reaction Pt(acac)2(g) + 3/4 (CH3)3CNH2(g) → Pt(s) + 7/4 Hacac(g) + 3/4 CH3C(CH2)NH2(g) + 3/4 C2H4(g) + 1/2 CO(g), Hacac: acetylacetone (enol), acac: acetylacetonate
functional: optB88-vdW//rev-vdW-DF2
remark: this method missed its lab check, putting depositions too far uphill
ΔEel for the reaction: 0.75 eV
ΔrG at 200 °C, pi = 1 bar for every gas: -1.15 eV
ΔrG at 300 °C, pi = 1 bar for every gas: -1.50 eV
ΔrG at 400 °C, pi = 1 bar for every gas: -1.84 eV

reaction Ni(EtCp)2(g) + 7/4 HCHO(g) → Ni(s) + 9/4 cyclo[C(CHCH3)CHCHCHCH](g) + 7/4 H2O(g)
functional: rev-vdW-DF2
remark: this method missed its lab check, putting depositions too far uphill
ΔEel for the reaction: -0.59 eV
ΔrG at 200 °C, pi = 1 bar for every gas: -1.50 eV
ΔrG at 300 °C, pi = 1 bar for every gas: -1.69 eV
ΔrG at 400 °C, pi = 1 bar for every gas: -1.88 eV